DFT results

* tetragonal Hf2NiAg3 (110) (#99), 4.8 Å film: HSE06 hybrid DFT net magnetic moment μ 0.01 μ_B/atom
* trigonal Ta2VO6 (#162): TASK net magnetic moment μ 0.33 μ_B/atom
* monoclinic SrAgCrTe3 (#11): PBEsol+U net magnetic moment μ 0.50 μ_B/atom
* tetragonal VPd5Cu4 (#123): EV93 net magnetic moment μ 0.17 μ_B/atom
* monoclinic CrMnSe4 (#10): r²SCAN+rVV10 net magnetic moment μ 0.89 μ_B/atom
* orthorhombic MnFe5GeGa (#38): DFT (PBEsol) net magnetic moment μ 1.42 μ_B/atom
* orthorhombic FeSc2Ge2 (#71): HISS net magnetic moment μ 0.49 μ_B/atom
* Co2NiAg (P4mm): DFT (PBEsol) net magnetic moment μ 0.94 μ_B/atom
* rhombohedral MnFe3Ni (11-20) (#160), 4.8 Å film: DFT (PBEsol) (remark: doubtful) net magnetic moment μ 1.68 μ_B/atom
* D019 Mn3Ge: DFT-LDA net magnetic moment μ 1.59 μ_B/atom; vs experiment: Mn3Ge (D0_22, I4/mmm): saturation moment per atom = 0.23 μB (298 K, composition Mn3.4Ge)
* Mn2Ge (P-62m), (10-10) surface, 5.6 Å film: DFT (PBEsol) net magnetic moment μ 1.86 μ_B/atom
* Fe3Co4Ge2 (P-3m1), (0001) surface, 22.1 Å film: r2SCAN meta-GGA net magnetic moment μ 1.63 μ_B/atom